First-principles data

* MoI3 adsorbed on Mo/Si-terminated tetragonal MoSi2(110): detailed balance with unit sticking on RPBE//rev-vdW-DF2 (remark: the same calculation in rev-vdW-DF2 missed its lab check on binding energies) common logarithm of the desorption rate coefficient k_des in s⁻¹ at 200 °C -21.2, common logarithm of the desorption rate coefficient k_des in s⁻¹ at 300 °C -14.3, common logarithm of the desorption rate coefficient k_des in s⁻¹ at 400 °C -9.4
* RuO₃ on the (101̄5) surface of ruthenium: detailed balance with unit sticking on r2SCAN+rVV10//rev-vdW-DF2 (remark: the same calculation in rev-vdW-DF2 missed its lab check on binding energies) common logarithm of the desorption rate coefficient k_des in s⁻¹ at 200 °C -55.7, common logarithm of the desorption rate coefficient k_des in s⁻¹ at 300 °C -42.8, common logarithm of the desorption rate coefficient k_des in s⁻¹ at 400 °C -33.8
* IrF5 adsorbed on Ir(211): detailed balance with unit sticking on optB88-vdW//rev-vdW-DF2 (remark: the same calculation in rev-vdW-DF2 missed its lab check on binding energies) common logarithm of the desorption rate coefficient k_des in s⁻¹ at 200 °C -28.6, common logarithm of the desorption rate coefficient k_des in s⁻¹ at 300 °C -20.4, common logarithm of the desorption rate coefficient k_des in s⁻¹ at 400 °C -14.6
* CH₂CHCHCCH₂ on the (111) surface of molybdenum: detailed balance with unit sticking on rev-vdW-DF2 (remark: this method missed its lab check on binding energies) common logarithm of the desorption rate coefficient k_des in s⁻¹ at 200 °C -20.0, common logarithm of the desorption rate coefficient k_des in s⁻¹ at 300 °C -13.2, common logarithm of the desorption rate coefficient k_des in s⁻¹ at 400 °C -8.5
* N₂O on the (111) surface of copper: detailed balance with unit sticking on r2SCAN+rVV10//rev-vdW-DF2 (remark: the same calculation in rev-vdW-DF2 missed its lab check on binding energies) common logarithm of the desorption rate coefficient k_des in s⁻¹ at 200 °C 12.1, common logarithm of the desorption rate coefficient k_des in s⁻¹ at 300 °C 12.3, common logarithm of the desorption rate coefficient k_des in s⁻¹ at 400 °C 12.5
* cyclo[CH2CH2CH2CH2CHCH] adsorbed on Al-terminated Al3Ti(110): detailed balance with unit sticking on rev-vdW-DF2 (remark: this method missed its lab check on binding energies) common logarithm of the desorption rate coefficient k_des in s⁻¹ at 200 °C 10.4, common logarithm of the desorption rate coefficient k_des in s⁻¹ at 300 °C 11.3, common logarithm of the desorption rate coefficient k_des in s⁻¹ at 400 °C 12.0
* CH3CH(CH3)NH2 adsorbed on Ni/Si-terminated NiSi(111): detailed balance with unit sticking on rev-vdW-DF2 (remark: this method missed its lab check on binding energies) common logarithm of the desorption rate coefficient k_des in s⁻¹ at 200 °C 1.4, common logarithm of the desorption rate coefficient k_des in s⁻¹ at 300 °C 4.1, common logarithm of the desorption rate coefficient k_des in s⁻¹ at 400 °C 5.9
* cyclo[C(CH3)CH2CH2CH2CH] adsorbed on Al/Sc-terminated Al3Sc(111): detailed balance with unit sticking on optB88-vdW//rev-vdW-DF2 (remark: the same calculation in rev-vdW-DF2 missed its lab check on binding energies) common logarithm of the desorption rate coefficient k_des in s⁻¹ at 200 °C 9.5, common logarithm of the desorption rate coefficient k_des in s⁻¹ at 300 °C 10.6, common logarithm of the desorption rate coefficient k_des in s⁻¹ at 400 °C 11.5